Computed values

SevenNet-0 (machine-learned potential) gives rhombohedral MgPt2Zn2Ga2 [R-3m] a volume of 16.3 Å³/atom.
DFT-PBEsol gives the (010) surface of Cd3HgSe4 [Pmn21] (14.9 Å film) an electron affinity of 4.86 eV.